Calculated properties

PBEsol+U gives K2BaMnV2O8 (P-3m1) (+1% biaxial strain in the (11-20) plane) a calculated band-gap energy of 2.92 eV.
HSE06 hybrid DFT predicts that orthorhombic AgC2N3 (silver(I) dicyanamide) (Pnma) ((100) in-plane biaxial strain of -1.2%) has a calculated band-gap energy of 4.76 eV.
HSE06 hybrid DFT gives PtRuNiSi3 (Pm) a calculated band-gap energy of 0.00 eV.
optB88-vdW gives IrCo (I41/amd) a calculated band-gap energy of 0.00 eV.
HSE06 hybrid DFT predicts that orthorhombic intermetallic Ir3Ni4 (Imm2) has a calculated band-gap energy of 0.00 eV.
r2SCAN meta-GGA predicts that trigonal Ga6NAs5 (P3m1) has a calculated band-gap energy of 0.00 eV.
HSE06+D3(BJ) gives trigonal TaHf2S5Te (P3m1) (+1.6% (0001) biaxial strain, out-of-plane dimension fixed) a calculated band-gap energy of 0.00 eV.
rSCAN predicts that monoclinic ordered Zr0.5Ti0.5Te2 (P2/m) (uniaxial strain ε = -2% along [001]) has a calculated band-gap energy of 0.00 eV.
HSE06 hybrid DFT predicts that tetragonal neptunium sulfide (Np2S5) (P42/nmc) has a calculated band-gap energy of 0.00 eV.
HSE06 hybrid DFT gives tetragonal cadmium lead selenide (CdPb4Se5) (I4/mmm) ((110) in-plane biaxial strain of +2%) a calculated band-gap energy of 0.95 eV.
HISS predicts that triclinic C4H8N2O2Se (P-1) (pressure: 1.5 GPa) has a calculated band-gap energy of 3.53 eV.
HSE06 hybrid DFT gives cubic intermetallic TaRu7 (Fm-3m) a calculated band-gap energy of 0.00 eV.
DSH predicts that MgScNO (Pbcm) has a calculated band-gap energy of 3.64 eV.
HSE06 hybrid DFT predicts that orthorhombic HfYNO2 (I212121) has a calculated band-gap energy of 3.65 eV.
r2SCAN+rVV10 predicts that monoclinic niobium tin selenide (NbSnSe4) (C2/m) (in the NbSnS4 lattice) has a calculated band-gap energy of 0.00 eV.
HSE03 gives tetragonal YGe2TaO8 (I-4m2) (+4.5% uniaxial deformation along [001], cell otherwise fixed) a calculated band-gap energy of 4.52 eV.